{"compound": "Sc3CBi", "space_group": "Pm-3m", "method": "r2SCAN meta-GGA", "shear modulus [GPa]": 72.4, "Young's modulus [GPa]": 175, "Poisson ratio": 0.21, "density [g/cm³]": 6.23, "hydrostatic bulk modulus [GPa]": 99.5, "universal anisotropy index": 0.03}
{"compound": "Y8SiSe3S4", "space_group": "R-3m", "method": "r2SCAN meta-GGA", "shear modulus [GPa]": 51.7, "Young's modulus [GPa]": 129, "Poisson ratio": 0.25, "density [g/cm³]": 5.05, "hydrostatic bulk modulus [GPa]": 86.6, "universal anisotropy index": 1.2}
{"compound": "HfMnO4", "space_group": "P2/c", "method": "r2SCAN+U", "shear modulus [GPa]": 81.5, "Young's modulus [GPa]": 211, "Poisson ratio": 0.30, "density [g/cm³]": 8.03, "hydrostatic bulk modulus [GPa]": 137, "universal anisotropy index": 3.2}
{"compound": "MnAs4", "space_group": "C2/m", "method": "r2SCAN meta-GGA", "shear modulus [GPa]": 28.5, "Young's modulus [GPa]": 69.3, "Poisson ratio": 0.21, "density [g/cm³]": 5.54, "hydrostatic bulk modulus [GPa]": 36.6, "universal anisotropy index": 0.61}
{"compound": "BiZrY", "space_group": "P4/nmm", "method": "r2SCAN+rVV10", "shear modulus [GPa]": 38.5, "Young's modulus [GPa]": 99.7, "Poisson ratio": 0.29, "density [g/cm³]": 8.16, "hydrostatic bulk modulus [GPa]": 80.4, "universal anisotropy index": 1.2}
{"compound": "Al7Ga4Zn", "space_group": "P-3m1", "method": "r2SCAN meta-GGA", "shear modulus [GPa]": 19.1, "Young's modulus [GPa]": 53.0, "Poisson ratio": 0.39, "density [g/cm³]": 4.56, "hydrostatic bulk modulus [GPa]": 79.6, "universal anisotropy index": 0.20}
{"compound": "InAsF6", "space_group": "R-3", "method": "r2SCAN meta-GGA", "shear modulus [GPa]": 6.9, "Young's modulus [GPa]": 18.6, "Poisson ratio": 0.34, "density [g/cm³]": 4.17, "hydrostatic bulk modulus [GPa]": 19.6, "universal anisotropy index": 1.9}
{"compound": "Gd2CF2", "space_group": "P-3m1", "method": "r2SCAN meta-GGA", "shear modulus [GPa]": 67.6, "Young's modulus [GPa]": 170, "Poisson ratio": 0.26, "density [g/cm³]": 7.84, "hydrostatic bulk modulus [GPa]": 119, "universal anisotropy index": 0.13}
{"compound": "V2Mg2O7", "space_group": "C2/m", "experiment": "V2Mg2O7 (phase not stated): density = 3.1 g/cm³ (298 K)", "method": "r2SCAN meta-GGA", "shear modulus [GPa]": 45.1, "Young's modulus [GPa]": 119, "Poisson ratio": 0.32, "density [g/cm³]": 3.29, "hydrostatic bulk modulus [GPa]": 111, "universal anisotropy index": 0.42}
{"compound": "CuNi3", "space_group": "I4/mmm", "method": "r2SCAN meta-GGA", "shear modulus [GPa]": 88.3, "Young's modulus [GPa]": 232, "Poisson ratio": 0.31, "density [g/cm³]": 9.29, "hydrostatic bulk modulus [GPa]": 205, "universal anisotropy index": 1.1}
{"compound": "AlZrCu2", "space_group": "P63/mmc", "method": "r2SCAN meta-GGA", "shear modulus [GPa]": 76.1, "Young's modulus [GPa]": 193, "Poisson ratio": 0.27, "density [g/cm³]": 6.67, "hydrostatic bulk modulus [GPa]": 139, "universal anisotropy index": 0.01}
{"compound": "AlMg5Sc2", "space_group": "Amm2", "method": "r2SCAN meta-GGA", "shear modulus [GPa]": 28.2, "Young's modulus [GPa]": 71.6, "Poisson ratio": 0.27, "density [g/cm³]": 2.30, "hydrostatic bulk modulus [GPa]": 51.8, "universal anisotropy index": 0.60}
{"compound": "Cs2P2S6", "space_group": "Immm", "method": "r2SCAN+rVV10", "shear modulus [GPa]": 6.8, "Young's modulus [GPa]": 17.2, "Poisson ratio": 0.26, "density [g/cm³]": 2.94, "hydrostatic bulk modulus [GPa]": 11.7, "universal anisotropy index": 1.2}
{"compound": "Pd4FeTi", "space_group": "Cmmm", "method": "r2SCAN meta-GGA", "shear modulus [GPa]": 64.0, "Young's modulus [GPa]": 171, "Poisson ratio": 0.33, "density [g/cm³]": 10.1, "hydrostatic bulk modulus [GPa]": 172, "universal anisotropy index": 0.70}
{"compound": "V2ZnMgBaO8", "space_group": "Iba2", "method": "r2SCAN meta-GGA", "shear modulus [GPa]": 48.4, "Young's modulus [GPa]": 124, "Poisson ratio": 0.28, "density [g/cm³]": 4.65, "hydrostatic bulk modulus [GPa]": 95.4, "universal anisotropy index": 0.24}
{"compound": "CoNiTe4", "space_group": "P2/m", "method": "r2SCAN+rVV10", "shear modulus [GPa]": 22.9, "Young's modulus [GPa]": 59.6, "Poisson ratio": 0.30, "density [g/cm³]": 7.67, "hydrostatic bulk modulus [GPa]": 41.4, "universal anisotropy index": 2.6}